Simulation summary

Task: estimate the r2SCAN result for CoMnTe6 (R-3).
Answer: shortest Co–Te distance 2.55 Å and shortest Mn–Te distance 2.85 Å

Q: What does r2SCAN give for Li2PdP2O7 (Imma)?
A: The a-axis hole effective mass is 0.44 m_0.

Task: estimate the HSE06 result for Cs2LiUCl6 (Fm-3m).
Answer: calculated VBM–CBM gap 3.14 eV

Task: estimate the r2SCAN+rVV10 result for AuInTe (P3m1).
Answer: interband contribution to ε2 at 0.5 eV 4.1, interband contribution to ε2 at 0.75 eV 14, interband contribution to ε2 at 1 eV 39, interband contribution to ε2 at 1.25 eV 38, interband contribution to ε2 at 1.5 eV 35 and interband contribution to ε2 at 2 eV 22